DFT results

F-terminated amorphous HfO2 (6.7 F nm⁻²), reaction MoO2Cl2 → MoO2Cl* + Cl* (with one of the surface's O pulled off it and onto the Mo in the product's settled form), 1.19 nm² of surface per supercell; HSE06-D3(BJ)//r2SCAN+rVV10 (remark: r2SCAN+rVV10 missed its lab check on barriers; includes a rearrangement of the surface; one patch of a glass that a learned potential made; the slab has a lower form); activation barrier (from the adsorbed state): 0.70 eV
bare cubic TaN(100), distorted, reaction [C5H4N]* + MoCl5 → Cl* + [C5H4N]MoCl4* at a full inhibitor layer of pyridine (bound by pyridine → C5H4N* + ½ H2; 5.2 per nm²), 1.54 nm² cell; rev-vdW-DF2//r2SCAN+rVV10 (remark: not checked against measurements; a structure isn't fully relaxed; from a constrained structure, not a true saddle; the adsorbed precursor is ionized, so this holds only at about one per cell; the ideal slab's distortion is peculiar to this cell; the reference layer relaxed to a lower form); activation barrier (from the adsorbed state): 5.31 eV
Cu(111) (clean surface), reaction C3H7O* + H2O → iPrOH + OH* at a full inhibitor layer of isopropanol (bound by iPrOH → C3H7O* + ½ H2; 3.4 per nm²), 1.48 nm² of surface per supercell; RPBE//r2SCAN+rVV10 (remark: r2SCAN+rVV10 missed its lab check on layers' densities and losses); activation barrier (from the adsorbed state): -0.03 eV; transition-state energy (relative to the separated reactants): 0.14 eV; reaction energy (from the separated reactants to the adsorbed products): 0.11 eV; reaction energy (from the separated reactants to the separated products): -0.37 eV; desorption energy of the gaseous product: -0.48 eV
bare Mo(110), reaction Hf(MeCp)2Me2 → Hf(MeCp)Me2* + MeCp* (Hf(MeCp)2Me2 = dimethylbis(methylcyclopentadienyl)hafnium), 1.12 nm² cell; RPBE//r2SCAN+rVV10 (remark: r2SCAN+rVV10 missed its lab check on barriers; a higher saddle may lie on the way; crowded by its periodic images; the adsorbed molecule has a nearly broken bond; the saddle covers only part of the step; the saddle may be that of another motion); activation barrier (from the adsorbed state): 0.29 eV
Pt(111) (clean surface), reaction C6H17N2Si* + H2O → SiMe2(NMe2)2 + OH* at a full inhibitor layer of bis(dimethylamino)dimethylsilane (bound by SiMe2(NMe2)2 → SiC6H17N2* + ½ H2; 1.2 per nm²), 1.67 nm² of surface per supercell; optB88-vdW//r2SCAN+rVV10 (remark: r2SCAN+rVV10 missed its lab check on layers' densities and losses); activation barrier (from the adsorbed state): 1.82 eV; transition-state energy (relative to the separated reactants): 1.31 eV; reaction energy (from the separated reactants to the adsorbed products): 0.35 eV; reaction energy (from the separated reactants to the separated products): 1.73 eV; desorption energy of the gaseous product: 1.38 eV
H/4H-SiC(0001) (one H on every first-layer Si), reaction Si-H* + Ru(PhEt)(Et-chd) → Si-Ru(PhEt)(Et-chd·H)* (Ru(PhEt)(Et-chd) = (1-ethyl-1,4-cyclohexadiene)(ethylbenzene)ruthenium), 0.98 nm² of surface per supercell; HSE06-D3(BJ)//r2SCAN+rVV10 (remark: r2SCAN+rVV10 missed its lab check on barriers; a lower path may exist; crowded by its periodic images; its electronic state is in doubt; on the hexagonally stacked one of this polytype's two terraces; the path was followed in a higher electronic state; the saddle may be that of another motion); activation barrier (from the adsorbed state): 3.17 eV
amorphous-like RuO2 layer on Ru(0001) with 3.8 surface OH per nm² (modelling Ru's native oxide), reaction C4H9S* + H2O → BuSH + OH* at a full inhibitor layer of butanethiol (bound by BuSH + OH* → C4H9S* + H2O; 3.8 per nm²), 1.57 nm² of surface per supercell; rev-vdW-DF2//r2SCAN+rVV10 (remark: r2SCAN+rVV10 missed its lab check on layers' densities and losses; a higher saddle may lie on the way; a structure isn't fully relaxed; its electronic state is in doubt; one patch of a glass that a learned potential made); activation barrier (from the adsorbed state): 1.92 eV; transition-state energy (relative to the separated reactants): 1.18 eV
Cu2O(100) with 5.6 bridging OH per nm² (a model of copper's native oxide), carrying the product of O-H* + CoCp2 → O-Co(C5H5)* + CpH, reaction Co(C5H5)* + H2 → CoH* + CpH, 1.43 nm² of surface per supercell; rev-vdW-DF2//r2SCAN+rVV10 (remark: not checked against measurements; a bond of the adsorbed molecule is much longer than in the gas; a spin crossing wasn't calculated; the precursor's own reaction is doubtful); activation barrier (from the adsorbed state): 0.59 eV